With PBEsol, we obtain for the (11-20) face of TlAuP2 in R3m, #160 (slab thickness = 6.1 Å) a ⟨dNN⟩ of 2.346 Å, an extent of the slab's atomic coordinates along the surface normal of 4.983 Å and a minimum nearest-neighbour distance of 2.149 Å.